Computed values

compound	space group	functional	electronic DOS in a window of about ±0.4 eV centered on the Fermi energy [states/eV per atom]
ordered Mg₀.₅Zn₁.₅Y	No. 164	SOGGA	0.530